Relaxed structures from a DFT study of a Ga vacancy near the interface of pseudomorphic Al0.5Ga0.5N on GaN(0001)

They can include metastable forms and reference structures, such as a clean host or a free molecule. Learned potentials proposed many of the starting structures, and made any amorphous part.

A periodic cell (Al40Ga119N160, charge +1), relaxed in HSE06:
319
Lattice="12.7344 0 0 0 11.0283 0 0 0 25.6158" pbc="T T T"
N 0.001 1.839 0.73
N 3.18 1.837 0.686
N 6.368 1.839 0.731
N 9.547 1.837 0.685
N 1.588 4.594 0.686
N 4.776 4.596 0.731
N 7.955 4.594 0.686
N 11.143 4.596 0.73
N 3.184 7.353 0.731
N 6.364 7.351 0.686
N 9.551 7.353 0.73
N 12.731 7.351 0.686
N 1.592 10.11 0.731
N 4.772 10.108 0.686
N 7.959 10.11 0.73
N 11.139 10.108 0.686
Ga 4.769 0.916 1.338
Ga 11.136 0.916 1.337
Ga 3.177 3.673 1.338
Ga 9.544 3.673 1.337
Ga 1.585 6.43 1.338
Ga 7.952 6.43 1.338
Ga 6.361 9.187 1.338
Ga 12.728 9.187 1.338
Ga 1.595 0.922 1.351
Ga 7.963 0.922 1.351
Ga 0.003 3.679 1.351
Ga 6.371 3.679 1.351
Ga 4.779 6.436 1.352
Ga 11.146 6.436 1.351
Ga 3.187 9.193 1.352
Ga 9.554 9.193 1.351
N 1.591 0.919 3.306
N 4.772 0.917 3.298
N 7.959 0.92 3.306
N 11.139 0.918 3.298
N 0 3.676 3.306
N 3.18 3.675 3.299
N 6.367 3.676 3.306
N 9.547 3.674 3.298
N 1.588 6.431 3.299
N 4.775 6.434 3.307
N 7.955 6.431 3.298
N 11.142 6.434 3.306
N 3.184 9.19 3.307
N 6.363 9.188 3.299
N 9.551 9.191 3.305
N 12.731 9.188 3.299
Ga 3.183 1.837 3.932
Ga 6.365 1.837 3.929
Ga 9.55 1.838 3.933
Ga 12.731 1.837 3.929
Ga 1.591 4.595 3.933
Ga 4.773 4.594 3.93
Ga 7.959 4.595 3.933
Ga 11.139 4.594 3.929
Ga -0.001 7.352 3.933
Ga 3.181 7.351 3.931
Ga 6.367 7.352 3.933
Ga 9.548 7.351 3.929
Ga 1.589 10.108 3.93
Ga 4.774 10.109 3.933
Ga 7.957 10.108 3.929
Ga 11.141 10.11 3.932
N 3.182 1.836 5.891
N 6.365 1.837 5.891
N 9.549 1.837 5.893
N 12.731 1.836 5.891
N 1.589 4.594 5.894
N 4.773 4.594 5.893
N 7.958 4.594 5.892
N 11.139 4.593 5.89
N 3.181 7.351 5.894
N 6.365 7.351 5.894
N 9.548 7.352 5.89
N 12.732 7.351 5.894
N 1.59 10.108 5.892
N 4.773 10.108 5.894
N 7.957 10.109 5.89
N 11.14 10.109 5.892
Ga 1.589 0.919 6.518
Ga 4.774 0.919 6.518
Ga 7.957 0.918 6.52
Ga 11.14 0.918 6.52
Ga 3.182 3.673 6.516
Ga 6.367 3.674 6.518
Ga 9.549 3.675 6.52
Ga 12.729 3.674 6.518
Ga 1.589 6.431 6.518
Ga 4.773 6.431 6.518
Ga 7.958 6.431 6.518
Ga 11.138 6.431 6.517
Ga 3.181 9.189 6.518
Ga 6.367 9.19 6.516
Ga 9.548 9.189 6.519
Ga 12.73 9.19 6.516
N 1.588 0.919 8.482
N 4.774 0.919 8.48
N 7.957 0.918 8.484
N 11.139 0.918 8.481
N 3.181 3.671 8.477
N 6.367 3.674 8.482
N 9.548 3.675 8.482
N 12.728 3.673 8.481
N 1.588 6.431 8.485
N 4.772 6.431 8.488
N 7.958 6.431 8.479
N 11.137 6.43 8.481
N 3.181 9.188 8.488
N 6.368 9.191 8.477
N 9.548 9.189 8.483
N 12.729 9.19 8.477
Ga 3.182 1.834 9.107
Ga 6.366 1.836 9.109
Ga 9.549 1.838 9.108
Ga 12.729 1.835 9.109
Ga 1.589 4.586 9.098
Ga 4.772 4.585 9.1
Ga 7.958 4.595 9.108
Ga 11.137 4.593 9.11
Ga 3.179 7.349 9.099
Ga 6.372 7.355 9.098
Ga 9.547 7.351 9.108
Ga 12.726 7.354 9.097
Ga 1.582 10.11 9.101
Ga 4.78 10.112 9.099
Ga 7.957 10.109 9.11
Ga 11.139 10.11 9.107
N 3.183 1.832 11.072
N 6.364 1.835 11.075
N 9.55 1.84 11.071
N 12.728 1.832 11.075
N 1.592 4.585 11.059
N 4.767 4.584 11.066
N 7.957 4.597 11.072
N 11.138 4.593 11.076
N 3.177 7.347 11.094
N 6.371 7.357 11.06
N 9.545 7.352 11.074
N 12.728 7.356 11.059
N 1.58 10.106 11.067
N 4.782 10.109 11.061
N 7.955 10.108 11.077
N 11.141 10.11 11.07
Ga 4.779 6.429 11.65
Ga 1.587 0.917 11.694
Ga 4.775 0.917 11.704
Ga 7.961 0.92 11.696
Ga 11.135 0.917 11.707
Ga 3.177 3.668 11.701
Ga 6.368 3.675 11.693
Ga 9.545 3.675 11.71
Ga 12.73 3.671 11.692
Ga 1.579 6.424 11.663
Ga 7.956 6.432 11.703
Ga 11.138 6.433 11.692
Ga 3.183 9.193 11.652
Ga 6.367 9.19 11.703
Ga 9.55 9.191 11.696
Ga 12.725 9.188 11.701
N 1.327 6.278 13.601
N 5.02 6.327 13.58
N 3.216 9.455 13.585
N 1.613 0.94 13.656
N 4.756 0.913 13.68
N 7.993 0.938 13.656
N 11.104 0.899 13.68
N 3.15 3.645 13.681
N 0.014 3.677 13.653
N 6.402 3.69 13.654
N 9.516 3.659 13.681
N 7.939 6.417 13.678
N 11.156 6.447 13.653
N 6.347 9.179 13.683
N 9.58 9.207 13.656
N 12.693 9.176 13.681
Al 3.183 1.822 14.265
Ga 6.385 1.842 14.279
Al 9.548 1.841 14.264
Ga 12.719 1.83 14.279
Al 1.581 4.519 14.284
Ga 4.769 4.54 14.297
Al 7.959 4.597 14.264
Ga 11.136 4.594 14.277
Al 6.425 7.387 14.288
Ga 9.55 7.359 14.279
Al 12.669 7.381 14.285
Ga 1.54 10.128 14.3
Al 4.837 10.144 14.29
Ga 7.976 10.121 14.28
Al 11.128 10.116 14.265
N 3.151 1.818 16.161
N 9.518 1.821 16.16
N 0.024 1.854 16.235
N 6.399 1.855 16.236
N 1.559 4.566 16.165
N 4.804 4.602 16.239
N 7.926 4.579 16.16
N 11.17 4.614 16.235
N 6.343 7.34 16.166
N 12.693 7.34 16.166
N 9.579 7.372 16.236
N 1.611 10.132 16.241
N 4.752 10.097 16.168
N 7.989 10.127 16.237
N 11.109 10.091 16.161
N 3.211 7.372 16.452
Al 1.591 0.933 16.81
Ga 4.771 0.928 16.818
Al 7.968 0.923 16.808
Ga 11.128 0.914 16.813
Ga 3.174 3.664 16.824
Al 6.382 3.673 16.809
Ga 9.541 3.67 16.81
Al 12.728 3.673 16.81
Ga 1.54 6.404 16.811
Al 4.831 6.408 16.817
Ga 7.962 6.424 16.817
Al 11.138 6.433 16.811
Ga 6.366 9.19 16.827
Al 9.556 9.195 16.809
Ga 12.716 9.19 16.825
Al 3.188 9.254 16.819
N 1.624 0.94 18.699
N 7.993 0.94 18.698
N 0.032 3.696 18.698
N 6.401 3.696 18.698
N 4.814 6.45 18.702
N 11.175 6.454 18.698
N 3.217 9.218 18.704
N 9.584 9.211 18.699
N 4.744 0.903 18.768
N 11.11 0.901 18.767
N 3.151 3.657 18.771
N 9.518 3.659 18.765
N 1.555 6.413 18.766
N 7.928 6.416 18.768
N 6.336 9.174 18.773
N 12.701 9.173 18.772
Ga 0.005 1.843 19.346
Al 3.176 1.833 19.346
Ga 6.378 1.844 19.347
Al 9.544 1.836 19.342
Al 1.583 4.587 19.346
Al 7.954 4.592 19.343
Ga 11.148 4.6 19.345
Ga 3.191 7.358 19.343
Al 6.367 7.352 19.348
Ga 9.559 7.359 19.347
Al 12.722 7.35 19.346
Al 4.775 10.111 19.349
Ga 7.971 10.117 19.347
Al 11.133 10.108 19.345
Ga 4.785 4.593 19.35
Ga 1.593 10.119 19.351
N 3.148 1.818 21.232
N 9.515 1.819 21.23
N 1.556 4.575 21.231
N 7.923 4.575 21.23
N 6.332 7.332 21.233
N 12.699 7.332 21.231
N 4.74 10.09 21.233
N 11.106 10.09 21.232
N 0.029 1.856 21.3
N 6.397 1.856 21.3
N 4.805 4.613 21.301
N 11.172 4.613 21.299
N 3.213 7.37 21.296
N 9.58 7.37 21.301
N 1.621 10.128 21.302
N 7.989 10.128 21.301
Al 1.596 0.924 21.877
Ga 4.765 0.915 21.876
Al 7.964 0.923 21.875
Ga 11.131 0.914 21.874
Al 0.004 3.68 21.875
Ga 3.172 3.67 21.875
Al 6.373 3.68 21.876
Ga 9.54 3.67 21.873
Ga 1.58 6.427 21.874
Al 4.78 6.437 21.875
Ga 7.949 6.427 21.875
Al 11.147 6.436 21.875
Al 3.188 9.194 21.875
Ga 6.357 9.185 21.876
Al 9.555 9.194 21.876
Ga 12.722 9.185 21.875
N 1.626 0.94 23.767
N 4.74 0.9 23.828
N 7.993 0.94 23.766
N 11.108 0.9 23.828
N 0.034 3.697 23.765
N 3.149 3.657 23.828
N 6.401 3.697 23.766
N 9.516 3.657 23.827
N 1.557 6.414 23.827
N 7.924 6.414 23.828
N 4.809 6.454 23.765
N 11.177 6.454 23.766
N 3.218 9.21 23.765
N 6.332 9.171 23.828
N 9.585 9.211 23.766
N 12.7 9.171 23.828
Ga 0.004 1.841 24.397
Al 3.179 1.836 24.406
Ga 6.372 1.841 24.397
Al 9.546 1.836 24.405
Al 1.587 4.593 24.405
Ga 4.78 4.599 24.397
Al 7.954 4.593 24.405
Ga 11.147 4.598 24.397
Ga 3.188 7.356 24.397
Al 6.362 7.35 24.405
Ga 9.555 7.356 24.397
Al 12.729 7.35 24.405
Ga 1.596 10.112 24.397
Al 4.77 10.107 24.405
Ga 7.963 10.113 24.397
Al 11.138 10.107 24.405

A periodic cell (Al40Ga119N160, net moment 3 μB), relaxed in HSE06:
319
Lattice="12.7344 0 0 0 11.0283 0 0 0 25.6158" pbc="T T T"
N 0.001 1.839 0.727
N 3.18 1.837 0.682
N 6.368 1.839 0.727
N 9.547 1.837 0.683
N 1.589 4.594 0.681
N 4.776 4.596 0.726
N 7.956 4.594 0.683
N 11.143 4.596 0.727
N 3.184 7.353 0.726
N 6.364 7.351 0.682
N 9.552 7.353 0.727
N 12.731 7.351 0.682
N 1.593 10.11 0.726
N 4.772 10.108 0.682
N 7.959 10.11 0.727
N 11.139 10.108 0.683
Ga 1.595 0.922 1.347
Ga 4.769 0.916 1.334
Ga 7.963 0.922 1.349
Ga 11.136 0.916 1.335
Ga 0.004 3.679 1.348
Ga 3.177 3.673 1.334
Ga 6.37 3.679 1.348
Ga 9.544 3.673 1.335
Ga 1.586 6.43 1.334
Ga 4.779 6.436 1.348
Ga 7.952 6.43 1.335
Ga 11.146 6.436 1.348
Ga 3.187 9.193 1.348
Ga 6.361 9.187 1.334
Ga 9.554 9.193 1.348
Ga 12.728 9.187 1.334
N 1.592 0.919 3.303
N 4.772 0.917 3.295
N 7.959 0.92 3.304
N 11.139 0.918 3.296
N 0 3.677 3.304
N 3.18 3.674 3.295
N 6.367 3.677 3.304
N 9.547 3.675 3.296
N 1.588 6.431 3.295
N 4.775 6.434 3.304
N 7.955 6.431 3.296
N 11.142 6.434 3.304
N 3.184 9.191 3.303
N 6.363 9.189 3.296
N 9.55 9.191 3.303
N 12.73 9.189 3.295
Ga 3.183 1.838 3.933
Ga 6.364 1.837 3.931
Ga 9.55 1.838 3.935
Ga 12.731 1.837 3.93
Ga 1.591 4.595 3.934
Ga 4.773 4.594 3.931
Ga 7.958 4.595 3.934
Ga 11.139 4.594 3.931
Ga -0.001 7.352 3.934
Ga 3.181 7.351 3.93
Ga 6.366 7.352 3.934
Ga 9.548 7.351 3.93
Ga 1.589 10.108 3.93
Ga 4.774 10.109 3.934
Ga 7.956 10.108 3.931
Ga 11.141 10.109 3.934
N 3.182 1.836 5.891
N 6.365 1.837 5.89
N 9.549 1.838 5.893
N 12.731 1.837 5.89
N 1.589 4.594 5.892
N 4.773 4.594 5.89
N 7.957 4.594 5.892
N 11.139 4.594 5.89
N 3.181 7.351 5.89
N 6.365 7.351 5.892
N 9.547 7.351 5.89
N 12.732 7.351 5.892
N 1.589 10.108 5.89
N 4.773 10.108 5.892
N 7.957 10.109 5.89
N 11.14 10.109 5.891
Ga 1.589 0.918 6.524
Ga 4.773 0.919 6.524
Ga 7.956 0.918 6.525
Ga 11.14 0.918 6.525
Ga 3.182 3.674 6.523
Ga 6.365 3.675 6.524
Ga 9.548 3.676 6.526
Ga 12.73 3.674 6.524
Ga 1.589 6.432 6.523
Ga 4.772 6.432 6.524
Ga 7.957 6.432 6.524
Ga 11.139 6.432 6.523
Ga 3.181 9.189 6.523
Ga 6.366 9.19 6.523
Ga 9.548 9.189 6.524
Ga 12.731 9.19 6.522
N 1.588 0.918 8.483
N 4.773 0.918 8.482
N 7.956 0.918 8.485
N 11.139 0.918 8.483
N 3.181 3.672 8.479
N 6.364 3.675 8.485
N 9.547 3.676 8.484
N 12.729 3.674 8.483
N 1.588 6.431 8.481
N 4.771 6.431 8.485
N 7.956 6.432 8.482
N 11.137 6.431 8.483
N 3.18 9.188 8.484
N 6.366 9.19 8.479
N 9.547 9.189 8.484
N 12.73 9.19 8.478
Ga 3.182 1.835 9.117
Ga 6.363 1.836 9.119
Ga 9.549 1.839 9.116
Ga 12.73 1.835 9.118
Ga 1.59 4.59 9.11
Ga 4.77 4.59 9.115
Ga 7.956 4.595 9.118
Ga 11.138 4.594 9.12
Ga 3.178 7.349 9.112
Ga 6.366 7.353 9.113
Ga 9.546 7.351 9.118
Ga 12.729 7.353 9.11
Ga 1.585 10.107 9.114
Ga 4.775 10.109 9.112
Ga 7.955 10.108 9.118
Ga 11.14 10.109 9.115
N 3.183 1.832 11.076
N 6.361 1.836 11.08
N 9.55 1.841 11.074
N 12.729 1.833 11.079
N 1.593 4.589 11.064
N 4.766 4.589 11.073
N 7.956 4.598 11.076
N 11.138 4.594 11.081
N 3.174 7.347 11.082
N 6.364 7.356 11.068
N 9.543 7.351 11.079
N 12.73 7.355 11.063
N 1.583 10.103 11.072
N 4.777 10.106 11.067
N 7.954 10.108 11.079
N 11.14 10.111 11.073
Ga 1.59 0.913 11.707
Ga 4.772 0.911 11.718
Ga 7.958 0.921 11.705
Ga 11.136 0.918 11.716
Ga 0.001 3.675 11.705
Ga 3.177 3.669 11.714
Ga 6.362 3.678 11.708
Ga 9.545 3.677 11.718
Ga 1.588 6.43 11.702
Ga 4.764 6.436 11.696
Ga 7.949 6.434 11.718
Ga 11.142 6.436 11.705
Ga 3.181 9.179 11.695
Ga 6.362 9.188 11.715
Ga 9.549 9.191 11.705
Ga 12.727 9.187 11.712
N 1.362 6.299 13.619
N 4.975 6.353 13.609
N 3.215 9.406 13.608
N 1.612 0.937 13.664
N 4.757 0.907 13.688
N 7.993 0.939 13.661
N 11.104 0.9 13.684
N 3.151 3.641 13.685
N 0.019 3.678 13.661
N 6.399 3.688 13.663
N 9.517 3.662 13.687
N 7.936 6.421 13.687
N 11.157 6.453 13.661
N 6.349 9.18 13.687
N 9.58 9.21 13.661
N 12.69 9.177 13.684
Al 3.182 1.821 14.268
Ga 6.378 1.842 14.283
Al 9.548 1.842 14.267
Ga 12.726 1.831 14.283
Al 1.592 4.549 14.283
Ga 4.761 4.57 14.297
Al 7.954 4.599 14.267
Ga 11.143 4.598 14.28
Al 6.391 7.378 14.289
Ga 9.549 7.359 14.284
Al 12.699 7.374 14.283
Ga 1.563 10.107 14.298
Al 4.812 10.119 14.289
Ga 7.97 10.118 14.283
Al 11.132 10.113 14.268
N 3.151 1.816 16.166
N 9.518 1.821 16.165
N 0.024 1.854 16.241
N 6.4 1.855 16.242
N 1.558 4.564 16.168
N 4.806 4.6 16.244
N 7.927 4.579 16.165
N 11.171 4.614 16.239
N 6.347 7.34 16.172
N 12.692 7.34 16.169
N 9.58 7.372 16.242
N 1.611 10.132 16.244
N 4.755 10.098 16.172
N 7.99 10.128 16.242
N 11.108 10.092 16.165
N 3.215 7.37 16.387
Al 1.593 0.926 16.807
Ga 4.769 0.92 16.813
Al 7.966 0.923 16.807
Ga 11.13 0.914 16.811
Al 0 3.677 16.807
Ga 3.175 3.667 16.816
Al 6.377 3.676 16.807
Ga 9.541 3.672 16.808
Ga 1.576 6.423 16.779
Al 4.797 6.427 16.786
Ga 7.956 6.427 16.814
Al 11.144 6.436 16.808
Al 3.189 9.212 16.787
Ga 6.362 9.188 16.82
Al 9.556 9.195 16.808
Ga 12.722 9.187 16.818
N 1.624 0.941 18.7
N 7.994 0.939 18.701
N 0.031 3.695 18.7
N 6.403 3.695 18.7
N 4.818 6.448 18.694
N 11.174 6.453 18.7
N 3.217 9.22 18.694
N 9.585 9.211 18.701
N 4.745 0.904 18.771
N 11.11 0.901 18.77
N 3.152 3.657 18.771
N 9.519 3.658 18.768
N 1.554 6.412 18.759
N 7.93 6.415 18.771
N 6.338 9.173 18.774
N 12.701 9.173 18.772
Ga 0.007 1.843 19.339
Al 3.177 1.835 19.339
Ga 6.377 1.844 19.34
Al 9.545 1.836 19.338
Al 1.584 4.593 19.333
Ga 4.785 4.6 19.337
Al 7.954 4.592 19.338
Ga 11.15 4.6 19.339
Al 6.363 7.349 19.337
Al 12.729 7.348 19.334
Ga 3.191 7.357 19.315
Ga 9.56 7.358 19.34
Ga 1.6 10.115 19.337
Al 4.77 10.108 19.337
Ga 7.969 10.116 19.341
Al 11.136 10.107 19.34
N 3.148 1.818 21.231
N 9.515 1.818 21.23
N 1.556 4.575 21.227
N 7.924 4.575 21.23
N 6.332 7.332 21.229
N 12.699 7.332 21.227
N 4.74 10.09 21.229
N 11.107 10.09 21.231
N 0.03 1.856 21.299
N 6.398 1.856 21.3
N 4.806 4.612 21.298
N 11.172 4.613 21.299
N 3.214 7.37 21.286
N 9.581 7.37 21.3
N 1.621 10.127 21.298
N 7.99 10.128 21.301
Al 1.596 0.922 21.868
Ga 4.765 0.913 21.867
Al 7.964 0.923 21.869
Ga 11.132 0.914 21.868
Al 0.005 3.68 21.867
Ga 3.173 3.671 21.865
Al 6.372 3.68 21.868
Ga 9.54 3.671 21.867
Ga 1.584 6.429 21.861
Al 4.778 6.437 21.863
Ga 7.948 6.428 21.867
Al 11.148 6.437 21.868
Al 3.188 9.191 21.863
Ga 6.356 9.184 21.866
Al 9.556 9.194 21.87
Ga 12.724 9.184 21.866
N 1.626 0.939 23.763
N 4.741 0.899 23.825
N 7.993 0.94 23.764
N 11.108 0.9 23.826
N 0.035 3.697 23.762
N 3.149 3.657 23.824
N 6.401 3.697 23.763
N 9.516 3.657 23.825
N 1.558 6.414 23.821
N 7.924 6.414 23.825
N 4.809 6.454 23.76
N 11.177 6.454 23.763
N 3.218 9.21 23.76
N 6.332 9.171 23.824
N 9.585 9.211 23.764
N 12.7 9.171 23.824
Ga 0.005 1.841 24.391
Al 3.179 1.836 24.399
Ga 6.372 1.841 24.391
Al 9.546 1.836 24.4
Al 1.588 4.594 24.398
Ga 4.78 4.599 24.39
Al 7.954 4.593 24.4
Ga 11.147 4.598 24.391
Ga 3.188 7.355 24.389
Al 6.362 7.35 24.398
Ga 9.556 7.355 24.391
Al 12.731 7.35 24.398
Ga 1.597 10.112 24.39
Al 4.771 10.107 24.398
Ga 7.963 10.113 24.391
Al 11.139 10.107 24.4

A periodic cell (Al40Ga119N160, net moment 1 μB), relaxed in HSE06:
319
Lattice="12.7344 0 0 0 11.0283 0 0 0 25.6158" pbc="T T T"
N 0 1.839 0.726
N 3.18 1.837 0.682
N 6.367 1.839 0.728
N 9.547 1.837 0.682
N 1.588 4.594 0.681
N 4.776 4.596 0.726
N 7.955 4.593 0.683
N 11.143 4.596 0.726
N 3.184 7.353 0.726
N 6.363 7.35 0.682
N 9.551 7.353 0.727
N 12.731 7.35 0.681
N 1.592 10.11 0.726
N 4.771 10.107 0.682
N 7.959 10.11 0.728
N 11.139 10.108 0.682
Ga 1.595 0.921 1.349
Ga 4.769 0.916 1.336
Ga 7.963 0.922 1.35
Ga 11.136 0.916 1.336
Ga 0.003 3.679 1.349
Ga 3.177 3.673 1.335
Ga 6.37 3.679 1.349
Ga 9.544 3.673 1.336
Ga 1.585 6.43 1.335
Ga 4.778 6.436 1.349
Ga 7.952 6.43 1.336
Ga 11.146 6.435 1.349
Ga 3.187 9.193 1.349
Ga 6.36 9.187 1.336
Ga 9.554 9.193 1.349
Ga 12.728 9.187 1.335
N 1.592 0.92 3.303
N 4.772 0.918 3.295
N 7.96 0.92 3.304
N 11.139 0.918 3.295
N 0 3.677 3.303
N 3.18 3.675 3.295
N 6.367 3.677 3.304
N 9.547 3.675 3.296
N 1.588 6.432 3.295
N 4.776 6.434 3.304
N 7.956 6.432 3.296
N 11.143 6.434 3.303
N 3.184 9.191 3.304
N 6.364 9.189 3.296
N 9.551 9.191 3.303
N 12.731 9.189 3.295
Ga 3.183 1.838 3.934
Ga 6.365 1.837 3.931
Ga 9.551 1.839 3.936
Ga 12.732 1.838 3.932
Ga 1.591 4.595 3.934
Ga 4.773 4.594 3.932
Ga 7.959 4.595 3.935
Ga 11.14 4.594 3.932
Ga -0.001 7.352 3.934
Ga 3.181 7.351 3.931
Ga 6.367 7.352 3.935
Ga 9.549 7.351 3.932
Ga 1.589 10.108 3.932
Ga 4.774 10.109 3.935
Ga 7.957 10.109 3.931
Ga 11.142 10.11 3.935
N 3.182 1.838 5.89
N 6.366 1.837 5.89
N 9.55 1.839 5.893
N 12.732 1.838 5.89
N 1.59 4.595 5.89
N 4.773 4.594 5.891
N 7.959 4.595 5.892
N 11.141 4.595 5.89
N -0.001 7.351 5.89
N 3.182 7.351 5.89
N 6.366 7.351 5.893
N 9.55 7.352 5.89
N 1.59 10.108 5.89
N 4.774 10.109 5.892
N 7.958 10.109 5.889
N 11.141 10.11 5.891
Ga 1.589 0.919 6.523
Ga 4.774 0.92 6.523
Ga 7.958 0.919 6.525
Ga 11.142 0.919 6.526
Ga 3.18 3.676 6.524
Ga 6.366 3.676 6.524
Ga 9.551 3.677 6.527
Ga 12.732 3.676 6.527
Ga 1.59 6.432 6.525
Ga 4.772 6.433 6.525
Ga 7.959 6.433 6.524
Ga 11.142 6.432 6.527
Ga 3.181 9.189 6.525
Ga 6.367 9.191 6.521
Ga 9.55 9.19 6.525
Ga 12.732 9.189 6.524
N 1.589 0.92 8.482
N 4.774 0.921 8.48
N 7.958 0.919 8.485
N 11.141 0.919 8.483
N 3.18 3.674 8.479
N 6.367 3.675 8.483
N 9.55 3.677 8.484
N 12.732 3.676 8.484
N 1.59 6.432 8.479
N 4.772 6.432 8.486
N 7.96 6.433 8.481
N 11.142 6.432 8.484
N 3.181 9.189 8.486
N 6.368 9.191 8.477
N 9.549 9.19 8.484
N 12.73 9.188 8.478
Ga 3.181 1.838 9.116
Ga 6.365 1.837 9.117
Ga 9.552 1.84 9.117
Ga 12.731 1.84 9.12
Ga 1.591 4.598 9.123
Ga 4.771 4.589 9.11
Ga 7.96 4.596 9.116
Ga 11.142 4.596 9.123
Ga 3.174 7.347 9.118
Ga 0.002 7.351 9.123
Ga 6.37 7.354 9.107
Ga 9.552 7.351 9.119
Ga 1.583 10.11 9.11
Ga 4.778 10.111 9.106
Ga 7.958 10.109 9.117
Ga 11.143 10.109 9.116
N 3.183 1.833 11.074
N 6.364 1.837 11.078
N 9.552 1.841 11.074
N 12.729 1.836 11.079
N 1.595 4.595 11.069
N 4.768 4.586 11.068
N 7.958 4.598 11.075
N 11.14 4.595 11.082
N 3.175 7.347 11.086
N 0.004 7.354 11.069
N 6.37 7.357 11.063
N 9.548 7.351 11.078
N 1.58 10.107 11.067
N 4.782 10.111 11.062
N 7.955 10.109 11.079
N 11.141 10.111 11.073
Ga 1.587 0.916 11.702
Ga 4.772 0.917 11.711
Ga 7.961 0.922 11.702
Ga 11.139 0.917 11.716
Ga 0.007 3.681 11.714
Ga 3.171 3.673 11.714
Ga 6.365 3.679 11.701
Ga 9.55 3.678 11.718
Ga 4.765 6.434 11.665
Ga 7.957 6.435 11.712
Ga 11.152 6.437 11.713
Ga 3.18 9.182 11.66
Ga 6.364 9.189 11.708
Ga 9.552 9.19 11.703
Ga 12.727 9.18 11.713
Ga 1.586 6.428 11.794
N 5.019 6.33 13.585
N 3.218 9.467 13.581
N 1.611 0.933 13.661
N 4.755 0.916 13.685
N 7.991 0.939 13.66
N 11.102 0.893 13.686
N 3.143 3.643 13.684
N 0.017 3.666 13.666
N 6.399 3.691 13.66
N 9.516 3.659 13.687
N 1.449 6.346 13.675
N 7.935 6.419 13.684
N 11.148 6.455 13.665
N 6.346 9.181 13.687
N 9.576 9.208 13.66
N 12.688 9.169 13.684
Al 3.172 1.83 14.265
Ga 6.381 1.846 14.279
Al 9.551 1.841 14.265
Ga 12.722 1.835 14.28
Ga 4.752 4.549 14.291
Al 1.579 4.615 14.258
Al 7.957 4.598 14.265
Ga 11.151 4.601 14.272
Al 0.018 7.329 14.259
Al 6.416 7.385 14.29
Ga 9.559 7.356 14.281
Ga 1.537 10.112 14.294
Al 4.832 10.145 14.29
Ga 7.976 10.12 14.281
Al 11.133 10.103 14.265
N 0.021 1.848 16.241
N 3.148 1.814 16.165
N 9.515 1.819 16.163
N 6.398 1.854 16.239
N 1.553 4.559 16.167
N 4.802 4.6 16.24
N 7.923 4.578 16.164
N 11.167 4.611 16.238
N 6.342 7.339 16.171
N 12.686 7.336 16.168
N 9.574 7.371 16.243
N 1.609 10.128 16.241
N 4.751 10.096 16.17
N 7.986 10.127 16.241
N 11.105 10.088 16.165
N 3.214 7.371 16.453
Al 1.588 0.927 16.805
Ga 4.767 0.926 16.813
Al 7.966 0.923 16.806
Ga 11.128 0.91 16.808
Ga 3.162 3.667 16.81
Al 6.377 3.674 16.805
Ga 9.542 3.67 16.804
Al 12.732 3.673 16.8
Ga 1.547 6.406 16.773
Al 4.82 6.408 16.807
Ga 7.959 6.424 16.814
Al 11.141 6.435 16.801
Al 3.184 9.242 16.808
Ga 6.363 9.188 16.823
Al 9.555 9.193 16.807
Ga 12.715 9.177 16.812
N 1.623 0.938 18.699
N 7.991 0.938 18.7
N 0.029 3.692 18.697
N 6.4 3.694 18.698
N 4.815 6.448 18.701
N 11.171 6.451 18.698
N 3.216 9.218 18.701
N 9.582 9.209 18.701
N 4.743 0.902 18.77
N 11.107 0.899 18.769
N 3.15 3.655 18.769
N 9.515 3.657 18.766
N 1.553 6.411 18.758
N 7.926 6.414 18.77
N 6.335 9.172 18.775
N 12.699 9.172 18.77
Ga 0.003 1.842 19.337
Al 3.174 1.833 19.338
Ga 6.376 1.843 19.34
Al 9.543 1.835 19.337
Al 1.581 4.59 19.331
Ga 4.781 4.592 19.34
Al 7.952 4.59 19.338
Ga 11.148 4.598 19.335
Al 6.364 7.349 19.342
Al 12.725 7.346 19.332
Ga 3.185 7.353 19.326
Ga 9.559 7.356 19.34
Ga 1.591 10.116 19.341
Al 4.771 10.109 19.343
Ga 7.969 10.115 19.342
Al 11.134 10.106 19.338
N 3.147 1.816 21.23
N 9.514 1.817 21.229
N 1.554 4.574 21.225
N 7.922 4.574 21.229
N 6.331 7.332 21.231
N 12.697 7.331 21.226
N 4.739 10.089 21.231
N 11.105 10.088 21.23
N 0.028 1.854 21.298
N 6.396 1.855 21.299
N 4.804 4.611 21.299
N 11.17 4.612 21.297
N 3.212 7.369 21.29
N 9.579 7.369 21.299
N 1.62 10.126 21.299
N 7.988 10.127 21.301
Al 1.594 0.922 21.869
Ga 4.763 0.914 21.869
Al 7.963 0.922 21.87
Ga 11.13 0.913 21.867
Al 0.003 3.679 21.866
Ga 3.17 3.67 21.866
Al 6.371 3.679 21.87
Ga 9.539 3.67 21.867
Ga 1.58 6.426 21.863
Al 4.778 6.436 21.867
Ga 7.948 6.426 21.868
Al 11.146 6.435 21.867
Al 3.187 9.191 21.867
Ga 6.356 9.184 21.869
Al 9.555 9.193 21.87
Ga 12.722 9.182 21.866
N 1.625 0.939 23.762
N 4.74 0.899 23.826
N 7.992 0.939 23.764
N 11.107 0.899 23.825
N 0.034 3.696 23.761
N 3.148 3.656 23.823
N 6.4 3.696 23.763
N 9.515 3.656 23.824
N 1.557 6.413 23.821
N 7.923 6.413 23.825
N 4.808 6.453 23.761
N 11.176 6.453 23.761
N 3.217 9.209 23.761
N 6.332 9.17 23.826
N 9.584 9.21 23.764
N 12.699 9.17 23.824
Ga 0.004 1.841 24.391
Al 3.178 1.836 24.4
Ga 6.371 1.841 24.393
Al 9.546 1.836 24.401
Al 1.586 4.593 24.399
Ga 4.779 4.598 24.391
Al 7.954 4.592 24.401
Ga 11.147 4.598 24.391
Al 6.362 7.349 24.4
Al 12.729 7.349 24.399
Ga 3.187 7.354 24.391
Ga 9.555 7.354 24.392
Ga 1.595 10.111 24.391
Al 4.77 10.106 24.4
Ga 7.963 10.112 24.393
Al 11.137 10.107 24.4
